| formula | space group | case | method | remark | result |
|---|---|---|---|---|---|
| bare θ-TaN(0001), ending in Ta | - | recoil ejection of N from the surface, N bonded to 6 Ta atoms of the slab and 1.47 Å lower than the highest atom, initial velocity along the outward normal, 0.89 nm² supercell, T = 0 K | r²SCAN molecular dynamics | not checked against measurements; r2SCAN probably overstates the slab's magnetism; it probably has to squeeze past another atom | minimum recoil kinetic energy needed to escape the surface 10.8 eV; recoil threshold energy normalised by the frozen-atom removal energy 1.17 |
| the second intermediate in the aqueous cleavage of the Si-O bond of Si(OSi(OH)3)2(OH)-OSi(OH)3 (a cluster model of SiO2) by water (helped by H3PO4) | - | 3 further explicit waters, etchant at 1 mol/L, associative path; at this point: adduct | ωB97M-V/SMD//B3LYP-D4 | - | Si(central)–O(leaving) Wiberg index 0.41; IAO net charge q(Si) of the central atom 1.91 e; IAO partial charge of the leaving oxygen atom -0.85 e |
| HCOOH* → HCOO* + H* on ethylbenzene-precovered Ru(10-15) (1.8 molecules/nm²) | - | 1.69 nm² cell, PhEt: ethylbenzene | rev-vdW-DF2 | not checked against measurements; an adsorbed state may be short-lived | surface reaction energy ΔE, each adsorbate in its own cell -1.62 eV |
| V_O–N complex near the m-HfO₂(001)/a-SiO₂ interface | - | 0.6 Å into the a-SiO₂ from interface 1 | DFT-HSE06 | one site in one model; its depth differs with its charge | net spin magnetic moment in charge state +2 1 Bohr magnetons; shortest bond length of the N atom, to O, charge state +2 1.347 Å; q_IAO(N), charge state +2 -0.37 e; max. Hirshfeld spin per atom (N, q = +2) 0.65 Bohr magnetons |
| amorphous In-Zn oxide (In:Zn = 1:3) | - | O atom (bonded to 4 Zn; 2.95 Å from the defect) at interstitial H (charge +1; as a hydroxyl; nearest metals Zn at 2.4 Å, Zn at 2.5 Å, Zn at 2.7 Å, In at 2.8 Å and Zn at 3.0 Å) | DFT-r2SCAN | such values missed their lab check; a learned potential made the glass | ¹⁷O C_Q -2.20 MHz; EFG asymmetry parameter η 0.35 |
| the reaction CCHCHCHCC* → CCHCHCHC* + C* on Si-terminated TiSi(210) (axes b < c < a) | - | - | harmonic transition-state theory on rev-vdW-DF2 | this method missed its lab check on barriers; the surface itself rearranges | 300 °C reverse rate constant per site at unit coverages, log10(k/s⁻¹) 8.1 |
| fluorinated wurtzite ZnO(10-10), with 11.9 F per nm² | - | ligand transfer F* + BI3 → I* + BFI2, which hands I to a top Zn atom (originally bonded to 4 F and 1 O), 1.34 nm² cell | transition-state theory on rev-vdW-DF2//r²SCAN+rVV10 | r2SCAN+rVV10 missed its lab check on barriers; a higher saddle may lie on the way; the products lie above the transition state; the surface is metastable, as it has a lower form | lg(k/s⁻¹) at 150 °C, reactant already adsorbed 10.9; lg(k/s⁻¹) at 250 °C, reactant already adsorbed 11.3; lg(k/s⁻¹) at 350 °C, reactant already adsorbed 11.6 |
| A-La₂O₃ | - | zirconium-hafnium pair (Zr_La–Hf_La), charge +1, spin 1/2, about Cs symmetry, nucleus: La with 7 O at 2.39 to 2.65 Å, 4.0 Å from the atom with the most spin, mean of 2 alike | DFT-HSE06 | this charge is never the stable one | net spin within the atom's Voronoi cell 0.005 electrons; d-orbital spin population in the atom's PAW sphere 0.003 electrons; f-orbital spin population in the atom's PAW sphere 0.001 electrons |
| interstitial oxygen close to the interface of SiO₂ with the (11-20) face of 4H-SiC | - | host a-SiO₂, depth from interface 1: 0.6 Å, bonded neighbors: 2 Si at q = +2, 2 Si at q = -2 | HISS | one site in one model; its rebonding leaves an atom further out short of a bond; the defect moves or rebonds away from this site; not converged with the cell's size; its depth differs with its charge; the same calculation in HSE06 missed its lab check | effective correlation energy U for defect charge q = -1 -0.58 eV |
| amorphous ternary oxide containing indium and gallium in a mole ratio of 1 to 5 | - | O atom (neighbours Ga at 1.82 Å (which has 4 O), Ga at 1.88 Å (4 O), Ga at 2.04 Å (4 O); 2.3 Å from the defect) at an O vacancy (charge 0; the missing O was bonded to 3 Ga; nearest metals Ga at 1.5 Å, Ga at 1.6 Å, Ga at 2.2 Å, Ga at 3.5 Å and Ga at 3.9 Å), broadened by 1 eV, energy scale aligned to the experimental peak of ZnO | LAK with a full core hole on r²SCAN geometries | not checked against measurements; a learned potential made the glass | oxygen K-edge photoabsorption cross section at peak 1 of 4 1.02 Mb; maximum cross-section σ_max of O K-edge absorption peak 2 of 4 0.97 Mb; O K-edge XANES peak cross-section (peak 3 of 4) 0.76 Mb; O K-edge absorption cross section at the 4th of 4 peaks 0.36 Mb |
| extra Ni atom in amorphous SiO₂ with one OH group per six Si | - | charge state 0, ground-state site in each structural model, averaged over models | DD-PBE0 on r²SCAN geometries | not checked against measurements; the glass is a bond-switching model; the glass settled further in some cells | E_sol vs. isolated Ni atom -1.69 eV |
| Mo₃Si | Pm-3n, #223 | dissolved Ti, chemical potentials bounded by the elemental phases or spontaneous vacancy formation, competing compounds not considered | optB86b-vdW on r²SCAN geometries | not checked against measurements | equilibrium interstitial diffusion activation energy Q in the Mo-rich limit, measured from its lowest-energy site 8.10 eV; equilibrium interstitial diffusion activation energy Q in the Si-rich limit, measured from its lowest-energy site 8.51 eV |
| C_ad on the Al/Ru-terminated (110) facet of RuAl | - | - | RPBE//rev-vdW-DF2 | the same calculation in rev-vdW-DF2 missed its lab check | formation energy ΔE_f with respect to gaseous CH₄ and H₂ 1.55 eV |
| zinc-blende ZnS(110), with one H2S for each top Zn, a third of them split into SH and H | - | band of the scissor of SH2 bonded to Zn (3 modes per cell) at the reacting site after the step S-H* + MoO2Cl2 → S-MoO2Cl* + HCl, 1.2 nm² cell | rev-vdW-DF2 | the product may have lower forms | intensity-weighted band centre (harmonic) 1122 cm-1 |
| the aqueous cleavage of the Si-O bond of SiF3-OSiH3 (a cluster model of SiO2) by HF2⁻ | - | no further explicit waters, etchant at 1 mol/L, associative path | r²SCAN-D4/SMD//B3LYP-D4 | this method missed its lab check; with so few waters the separated reactants lie too high, so the etchant seems too reactive | ΔG(INT1, adduct) at 25 °C relative to separated reactants -33.1 kJ/mol; ΔG‡ of TS2 (Si–F bond making with H transfer, 25 °C) measured from the separated reactants 21.9 kJ/mol; ΔG(separated reactants → adduct Int2) at 25 °C -46.5 kJ/mol; Gibbs free energy of TS3 (Si-O bond cleavage) relative to the separated reactants at 25 °C -37.2 kJ/mol; ΔG(separated reactants → product complex) at 25 °C -55.6 kJ/mol |
| 4H-SiC | P63mc | Al on Si's site next to Ge on Si's site, on the hexagonal site of Si and the hexagonal site of Si, net spin 1 μB at charge 0 and 0 μB at charge -1 | DD-r²SCAN | the pair isn't bound at some charges | acceptor ionization energy (0/-) 0.30 eV; charge-state transition level (0/-) under the CBM 3.20 eV |
| HfZrO₄ | Pc, #7 | hydrogen-yttrium pair (Hᵢ–Y_Hf), polar orthorhombic, layer-by-layer Hf/Zr ordering on (001), defect charge 0 | DFT-r2SCAN | such values missed their lab check | O 1s E_B(defective) − E_B(pristine) in the initial-state picture for an atom 4.9 Å from the defect centre 0.18 eV |
| (100) surface of Si₀.₅Ge₀.₅ in the 2×1 reconstruction with one H at each end of every dimer | - | etch step (*Ge)2(*SiH)Ge• + CH3F(g) → (*Ge)2(*SiH)GeF + CH3(g) (the dangling bond taking F from CH3F), 1.22 nm² surface cell | HSE06-D3(BJ)//r²SCAN+rVV10 with a ωB97M-V cluster correction | not checked against measurements; one random arrangement of the alloy | energy of adsorption before reaction (negative = favourable) -0.21 eV; reaction energy from separated reactants to separated products 0.09 eV; reaction energy from separated reactants to adsorbed products -0.07 eV; desorption energy E_des of the volatile product 0.16 eV |
| Mo | Im-3m, #229 | beryllium diffusion via vacancies, replacing molybdenum, with a molybdenum-site vacancy as its partner | PBEsol on r²SCAN geometries | not checked against measurements | E_m (3D) 1.14 eV; E_saddle,max (solute hops) − E_min (solute–vacancy pair) 0.44 eV; solute–vacancy binding enthalpy at 0 K (positive when the pair is bound) -0.09 eV |
| diamond-cubic Ge | - | silicon-sulfur pair (Si_Ge–S_Ge), at the measured lattice, charge +1, spin 1/2, about Cs symmetry, nucleus: Ge with 4 Ge at 2.44 to 2.45 Å, 6.09 Å from the atom with the most spin | DFT-HSE06 | the isotropic part lacks core polarization | ⁷³Ge A-tensor principal component with the smallest absolute value -10.4 MHz; ⁷³Ge A-tensor principal component (second largest in magnitude) -10.5 MHz; ⁷³Ge principal hyperfine coupling constant (largest in magnitude) -14.1 MHz |
| rutile TiO₂ | - | substitutional platinum on the titanium site (Pt_Ti), charge +2, spin 1, about C1 symmetry, nucleus: Ti with 6 O at 1.81 to 2.14 Å, 2.14 Å from the atom with the most spin, mean of 2 alike | DD-PBE0 on HSE06 geometries | not checked against measurements | ⁴⁷Ti quadrupolar coupling constant -21.8 MHz |
| amorphous SiO2 with 4.1 OH per nm² | - | band of the bend of OH bonded to Hf and Si (the lower in wavenumber of 2 such; one mode per cell) at the reacting site after the step (O)2HfCl2* + H2O → (O)2HfCl(OH)* + HCl (earlier: HfCl4 binds at O-H and loses Cl as HCl, then the grafted group loses Cl as HCl to another O-H), 1.5 nm² cell | r²SCAN+rVV10 | not checked against measurements; one small patch, and a learned potential made the glass; the product may have lower forms; less sure, as it couples to atoms that were held | IR band intensity per simulation cell (electric field along the surface normal) 12 km/mol |
| complex of one oxygen vacancy and 2 hydrogen atoms near the interface of amorphous HfO₂ on single-layer WS₂ | - | 1.1 Å into the a-HfO₂ from interface 1 | HISS | one site in one model; not checked against measurements | total detachment energy of 2 H to free atoms at unchanged charge state +1 4.15 eV |
| amorphous In-Zn oxide (In:Zn = 1:1) | - | H on metal at an O vacancy holding two H (charge 0) | LAK on r²SCAN geometries | such values missed their lab check, which had only other elements; a learned potential made the glass; some sites aren't minima in HSE06; some sites include a lasting rearrangement of the glass | ²H NQCC magnitude abs(C_Q), averaged over the 3 sites where it is bonded to 1 In and 1 Zn 0.068 MHz |
| amorphous In-Ga-Zn oxide (In:Ga:Zn = 3:1:1) | - | Zn atom (bonded to 6 O; 3.62 Å from the defect) at an O vacancy (charge 0; the missing O was bonded to 2 In and 2 Zn; nearest metals Zn at 1.4 Å, Zn at 1.5 Å, In at 2.4 Å, In at 2.6 Å and Zn at 3.6 Å) | DFT-r2SCAN | such values missed their lab check; a learned potential made the glass; the sign means little, as η is near 1 | QCC C_Q for Zn-67 16.3 MHz; EFG asymmetry parameter η 0.93 |
| reaction NiCp(NO)* → Ni(cyclo[CCHCHCHCH])(NO)* + H* on Ni-terminated δ-Ni2Si(100) (axes b < a < c) precovered with 7.6 H per nm² | - | surface cell area 1.05 nm² | optB88-vdW//rev-vdW-DF2 | the same calculation in rev-vdW-DF2 missed its lab check on clean surfaces' barriers; the barrier may be too high, as the path starts above the reactants' lowest state; the layer rearranges into a higher form than its reference, and a lower one may exist | E_a,app (from the gas-phase reactant) -0.63 eV; difference in gas-referenced transition-state energy between the covered and clean surfaces (covered − clean) 1.03 eV |
| diffusion of the pair of substitutional Cu and a vacancy on Si sites in bulk MnP-type NiSi | - | - | DFT-PBEsol | not checked against measurements | migration barrier E_m 1.14 eV |
| the reaction Ti(CH3)2Cp2* → Ti(cyclo[CCHCHCHCH])(CH3)2(Cp)* + H* on Si-terminated C54-TiSi2(111) precovered with 8.8 Cl per nm² | - | 1.82 nm² cell | rev-vdW-DF2 | the barrier may be far too high, as the path may not begin at the reactant's lowest pose; the surface itself rearranges; counts from the reactant's rearranged layer; the top may be too high, as its layer is in a higher form than the reactant's; may include a further rebuilding of the surface | breaking C-H bond distance at the TS 1.59 Å; transition-state imaginary-mode wavenumber with immobile slab atoms, sign dropped 1201 cm-1; Bader charge on the adsorbate in the transition state (net) -0.47 e; zero-point energy contribution to the forward activation barrier -0.21 eV |
| amorphous ternary oxide containing gallium and zinc in a mole ratio of 1 to 2 | - | O atom (bonded to 4 Zn; 2.97 Å from the defect) at interstitial H (charge -1; as H on metal; nearest metals Zn at 1.7 Å, Zn at 1.8 Å, Zn at 1.9 Å, Zn at 2.6 Å and Zn at 3.3 Å) | LAK on r²SCAN geometries | such values missed their lab check; a learned potential made the glass; usually not the lowest form at this charge | ¹⁷O C_Q 3.56 MHz |
| the aqueous cleavage of the Y-O bond of YCl2(H2O)-OY(OH)2(H2O) (a cluster model of Y2O3) by HF with H3O⁺ | - | 3 further explicit waters, etchant at 1 mol/L, its parts already together, a path on which the metal first binds the new group | r²SCAN-D4/SMD//B3LYP-D4 | this method missed its lab check; the change with temperature is unreliable; the metal has fewer neighbors than in many solids, so may react far more easily than its film; the metal may hold too few waters; ωB97M-V's barriers on metals are below measured ones; forms with a further bridge, which can be much lower, were left out | log10 k (Eyring, per bond, k in s⁻¹, 80 °C, 1 M preassociated etchant) 8.3 |
| amorphous ternary oxide containing indium and zinc in a mole ratio of 5 to 1 | - | In atom (bonded to 5 O; to 6 O without the defect; 2.28 Å from the defect) at an O vacancy (charge 0; the missing O was bonded to 4 In; nearest metals In at 1.9 Å, In at 1.9 Å, In at 2.3 Å, In at 2.4 Å and In at 3.8 Å) | DFT-r2SCAN | not checked against measurements; a learned potential made the glass; it may ionize in a larger cell; with the core hole its sign may differ | initial-state In 1s core-level shift (CLS) from the mean In binding energy in the defect-free film 0.38 eV; initial-state In 1s core-level binding energy shift relative to the same atom in the defect-free structure 0.51 eV |
| H loss from SiH₃N(CH₃)₂* to give SiH₂N(CH₃)₂* and H* on the Si-terminated (10-12) facet of TaSi₂ already carrying 15.7 F adatoms per nm² | - | surface cell area 1.53 nm² | r²SCAN+rVV10//rev-vdW-DF2 | the same calculation in rev-vdW-DF2 missed its lab check on clean surfaces' barriers; the surface itself rearranges; the layer rearranges into a lower form than its reference; it may split as it lands; the layer has a lower arrangement that the search missed; the barrier may be too high, as the path starts above the reactants' lowest state; counts from the reactant's rearranged layer; the top may be too high, as its layer is in a higher form than the reactant's; the search may have missed a lower arrangement of the layer; may include a further rebuilding of the surface | energy barrier for the surface reaction from the adsorbed initial state 0.82 eV |